| Crystal | Case | Method | Remark | Stable charge across the gap of Si [e] |
|---|---|---|---|---|
| a regular Si-Si bond near the interface of nitrided SiO2 on Si(001) | 1.1 Å into the Si from interface 2, at a site bonded to 1 O + 3 Si | HSE06 hybrid DFT | one site in one model; shallow levels aren't counted | 0.00 |